DFT results

crystal, space group, system, theory, remark, formation energy E_f [eV]
silver iron sulfide (AgFeS2), I-42d, "neutral S vacancy (VS), pure-element reservoirs, 40-atom supercell", LDA, doubtful: it includes the strain energy of another functional's geometry, 3.67
SrCa2Zn2Ga2, R-3m, "neutral Zn vacancy (VZn), pure-element reservoirs, 28-atom supercell", r2SCAN, -, 1.22
ordered Sn0.8Ge0.2Se2, P-3m1, "neutral Li interstitial (Li(i)), pure-element reservoirs, 45-atom supercell", HSE06+D3(BJ), doubtful: it includes the strain energy of another functional's geometry, -1.86
Y6PAs5, C2/m, "neutral As vacancy (VAs) (site 1 of 3), pure-element reservoirs, 36-atom supercell", TM, doubtful: it includes the strain energy of another functional's geometry, 3.40
ordered Ga0.5Al0.5Sb, C222, "neutral Al vacancy (VAl) (site 1 of 2), pure-element reservoirs, 24-atom supercell", r2SCAN, -, 2.68
BaAu3Si, R3, "neutral Au vacancy (VAu), pure-element reservoirs, 35-atom supercell", PET-OMat-S (machine-learned potential), -, 0.58
In7P2As2Sb3, P1, "neutral In vacancy (site 1 of 7), 28-atom cell, from the pure elements", r2SCAN, -, 3.46
CaHf3Pd12, P4/mmm, "neutral Hf vacancy (site 2 of 2), 32-atom cell, from the pure elements", r2SCAN, -, 5.22
Sr2MgAg3Al4, P-4m2, "neutral Ag interstitial, 30-atom cell, from the pure elements", MACE-MPA-0 (machine-learned potential), -, 0.71
Ni4AuIn, F-43m, "neutral In vacancy, 24-atom cell, from the pure elements", HSE06, not the ground state; doubtful: it includes the strain energy of another functional's geometry, 2.53
Ca4Ag3Ge, R-3m, "neutral Ag-on-Ge antisite (AgGe), pure-element reservoirs, 32-atom supercell", HSE06, doubtful: it includes the strain energy of another functional's geometry, 0.96
MgCd2HgTe4, P3m1, "neutral Te vacancy (VTe) (next to 1 Hg and 3 Mg), pure-element reservoirs, 32-atom supercell", PBEsol, -, 2.21
YGaAl6N8, P-42m, "neutral N vacancy (VN) (next to 3 Al and 1 Ga), pure-element reservoirs, 32-atom supercell", OFR2, doubtful: it includes the strain energy of another functional's geometry, 5.08
Ba2Ir2BGe2, C2/m, "neutral B-on-Ir antisite (BIr), pure-element reservoirs, 28-atom supercell", HSE06, doubtful: it includes the strain energy of another functional's geometry, 2.36
Y3Sc4N7, Immm, "neutral N vacancy (VN) (site 2 of 4), pure-element reservoirs, 28-atom supercell", TM, doubtful: it includes the strain energy of another functional's geometry, 3.39
Pb6S3Se2Te, P-3m1, "neutral Se vacancy, 36-atom cell, from the pure elements", PBEsol, -, 2.10
WB2, R-3m, "neutral O interstitial, 36-atom cell, B-rich", r²SCAN+rVV10, -, 1.01
CdSnSeTe, R3m, "neutral Te-on-Se antisite (TeSe), pure-element reservoirs, 28-atom supercell", rev-vdW-DF2, -, 0.11
LaPt6Ga4, P-6m2, "neutral Pt vacancy (VPt) (11-fold site), pure-element reservoirs, 33-atom supercell", PBEsol, -, 1.43
zinc indium sulfide (ZnIn2S4), -, "neutral Zn vacancy (VZn) in a sheet, pure-element reservoirs, 28-atom supercell", LDA, -, 4.13
Ti2TaNbC4, I4/mmm, "neutral Ti vacancy, 32-atom cell, from the pure elements", r²SCAN+SOC, -, 6.55
Hf2ZrNb2S10, P3m1, "neutral Li interstitial (Li(i)), pure-element reservoirs, 45-atom supercell", PET-OMat-S (machine-learned potential), doubtful: it includes the strain energy of another functional's geometry, -1.90
Li3AlGa2O6, C2/m, "neutral Al-on-Ga antisite (AlGa), pure-element reservoirs, 36-atom supercell", r2SCAN, -, -3.19
TiMnFePt, F-43m, "neutral Fe vacancy, 32-atom cell, from the pure elements", MACE-MPA-0 (machine-learned potential), -, 0.55